First-principles data

With DFT-r2SCAN, we obtain for LaSn2Ge in P4/mmm a worst-axis ρ_0λ of 11.2 ×10⁻¹⁶ Ω m².
With r2SCAN+rVV10, we obtain for F7GeTa in P21/m, monoclinic a ρ_calc of 5.53 g/cc.
Calculations on BLiSi2 in P42/nmc, tetragonal with DFT-r2SCAN yield a m* of holes parallel to the (001) plane of 0.33 m_0 and an effective mass of holes in the c direction of 0.22 m_0.
With r2SCAN+rVV10, we obtain for Nb6Se2Te in C2/m, monoclinic a plasma frequency ω_p of 2.55 eV, a square root of the mean-square Fermi velocity of 2.71 ×10⁵ m/s, a ρ·λ of 24.2 ×10⁻¹⁶ Ω m², a smallest principal plasma frequency of 1.70 eV, a maximum Drude plasma frequency of 2.89 eV and a ρ_0λ along the best axis of 19.7 ×10⁻¹⁶ Ω m².
Calculations on BaK2Te4Th in P2/m, monoclinic with r2SCAN+rVV10 shifted to the HSE06 gap yield a calculated absorption onset relative to the band gap of 0.73 eV, a photon energy at which the direct absorption coefficient reaches 10 μm⁻¹ of 2.88 eV, a direct absorption coefficient at 589 nm of 0.00 per μm and an ideal solar cell efficiency η (thickness L = 0.5 μm, direct absorption) of 8.4 %.
Calculations on BaLaAgS3 in Pnma with r2SCAN+rVV10 yield a Pugh ratio (K/G) of 1.92, a longitudinal wave velocity of 4.04 km/s, a speed of sound (transverse waves) of 2.24 km/s, an average acoustic velocity of 2.49 km/s, a θ_Debye of 251 K and a minimal lattice thermal conductivity (k_min) of 0.54 W m-1 K-1.
Calculations on B6Hf2Y in P6/mmm, hexagonal with DFT-r2SCAN yield an average Bader volume of Y of 12.0 Å^3, an average Bader volume of Hf of 12.2 Å^3 and an average Bader volume of B of 9.8 Å^3.
With DFT-r2SCAN, we obtain for Co2CuY6 in Immm, orthorhombic an E_f of -0.06 eV/atom.
With DFT-r2SCAN, we obtain for F9K4O4PTi2 in P21/c, monoclinic an EFG tensor eigenvalue V_zz for P of -3.60 ×10²¹ V/m² and an asymmetry parameter of the electric field gradient at P of 0.11.
With DFT-r2SCAN, we obtain for Rh9ScZr2 in P4/mmm, tetragonal a N(E_F) of 0.91 per eV per atom.
Calculations on Ag4Al4Ba3 in I-43m, cubic with DFT-r2SCAN yield a m(Ba) of 0.04 Bohr magnetons.
With DFT-r2SCAN, we obtain for Ir3NiSc2 in R-3m, rhombohedral a mean atomic volume of 15.7 Å3/atom.
Calculations on BaGe3Ru in I4mm, tetragonal with DFT-r2SCAN yield an E_f of -0.39 eV/atom.
With r2SCAN+rVV10, we obtain for Br6CaPu in R-3, rhombohedral an effective valence band density of states (300 K) of 5.9e+19 cm^-3, an E(VB) − E(VB−1) in the spin channel of the valence-band maximum of 0.09 eV and an energy distance to the opposite-spin VBM of 0.40 eV.
Calculations on AsLaORh in P4/nmm, tetragonal with DFT-r2SCAN yield a m(Rh) of 0.24 Bohr magnetons.
With r2SCAN+rVV10 shifted to the HSE06 gap, we obtain for C10H20O3S2 in P-1, triclinic a photon energy at which the direct absorption coefficient reaches 1 μm⁻¹ of 5.78 eV, a calculated absorption onset relative to the band gap of 0.07 eV, a photon energy at which the direct absorption coefficient reaches 10 μm⁻¹ of 6.59 eV, a direct absorption coefficient at 589 nm of 0.00 per μm and an ideal solar cell efficiency η (thickness L = 0.5 μm, direct absorption) of 0.0 %.
Calculations on Cs5O2PdSe in P4/mmm, tetragonal with r2SCAN+rVV10 yield a magnetisation μ_0M of 0.036 T and a spin polarisation at the Fermi level of -100 %.
With DFT-r2SCAN, we obtain for Ba2Al2Ge3 in C2/m an average Bader volume of Ba of 28.8 Å^3, an average Bader volume of Al of 11.7 Å^3 and an average Bader volume of Ge of 37.6 Å^3.
Calculations on NaO3 (sodium ozonide) in Imm2, orthorhombic with DFT-r2SCAN yield a stiffness matrix element C11 of 35.4 GPa, a stiffness matrix element C12 of 27.1 GPa, a stiffness matrix element C13 of 17.2 GPa, a stiffness matrix element C22 of 89.2 GPa, a stiffness matrix element C23 of 22.0 GPa and a stiffness matrix element C33 of 36.8 GPa.
Calculations on Ti3Cu4 in I4/mmm with DFT-r2SCAN yield a net spin moment of 0.00 Bohr magnetons per atom.
With DFT-r2SCAN, we obtain for InMg2Pd8 in C2/m, monoclinic a mean atomic volume of 15.6 Å3/atom.
With DFT-r2SCAN, we obtain for Pd3Pt2Rh in P4/mmm, tetragonal an ε_2 at 3 eV excluding the intraband (Drude) term of 12 and an ε_2 at 5 eV excluding the intraband (Drude) term of 4.2.
With DFT-r2SCAN, we obtain for P2YZr in P4/mmm, tetragonal a reflectance (λ = 450 nm) of 36 %, a reflectance (λ = 550 nm) of 33 %, a reflectance (λ = 633 nm) of 32 % and a reflectance (λ = 650 nm) of 32 %.
With DFT-HSE06, we obtain for RbCaCuH4 in P21/m a calculated minimum direct band gap of 3.78 eV and a bandgap calculated with spin–orbit coupling (SOC) of 3.69 eV.